Calculated properties

Compound & Symmetry & Case & Theory & Remark & Result \\
\hline
InSe$_2$Ta & P$\bar{6}$m2 & - & LDA & - & atomic volume 22.2 Å3/atom \\
Cl$_4$Cs$_2$I$_2$Te & I4/mmm & - & r²SCAN & - & calculated lowest direct band-gap energy E$_{dir}$ 2.217 eV \\
Cl$_4$Rb$_2$Zn & I4/mmm & - & PET-MAD-S 1.6 (machine-learned potential) & without LO-TO splitting & highest phonon wavenumber at q = 0 (without LO–TO splitting) 222 cm^-1 \\
Cd$_2$HgTe$_6$Zn$_3$ & P3m1 & - & mTASK & - & calculated band gap 1.40 eV \\
GePt$_3$Si$_2$Zr$_3$ & Imm2 & - & WC & - & calculated band gap 1.28 eV \\
AlHfZn & I4mm & - & HSE06 & without LO-TO splitting & highest phonon wavenumber at q = 0 (without LO–TO splitting) 262 cm^-1 \\
Al$_6$As$_3$GaP$_4$ & R3m & +2% biaxial strain in the (11-20) plane & GFN1-xTB (tight binding) & - & energy difference ΔE with respect to the unstrained lattice 7.058 meV/atom; mean biaxial stress (tension positive) 2.550 GPa \\
AsBe$_4$Na$_4$P$_3$ & I4mm & - & HSE06 & - & calculated band gap 2.18 eV \\
CoNiCuSn2 & P3m1 & -1% biaxial strain in the (11-20) plane & PBEsol & without LO-TO splitting & highest phonon wavenumber at q = 0 (without LO–TO splitting) 276 cm^-1 \\
GaLa$_2$MgN & P4/mmm & - & PBEsol+SOC & - & calculated band gap 0.00 eV \\
GeHg$_2$P$_4$Pb & I$\bar{4}$ & - & r²SCAN & - & calculated band gap 0.00 eV \\
Al$_2$N$_3$Sc & I$\bar{4}$m2 & +2% uniaxial strain along [001] & BEEF-vdW & - & calculated band gap 2.59 eV \\
AgBiIn$_2$S$_2$ & I$\bar{4}$m2 & - & MACE-MPA-0 (machine-learned potential) & without LO-TO splitting & highest phonon wavenumber at q = 0 (without LO–TO splitting) 253 cm^-1 \\
BaHfO$_8$P$_2$ & P$\bar{3}$m1 & - & BEEF-vdW & - & E$_f$ -2.94 eV atom⁻¹ \\
Cu$_3$S$_4$Zr & P$\bar{4}$3m & on the lattice of TiCu3S4 & SOGGA & doubtful: the average over energy may be far from the value at the Fermi level itself, and can even change the other way & N(E) within ~0.2 eV of E$_F$ 0.858 states/eV per atom \\
Cd$_2$PbS$_2$Te & Imm2 & on the lattice of Cd2HgS2Te & HSE06 & - & calculated lowest direct band-gap energy E$_{dir}$ 2.057 eV \\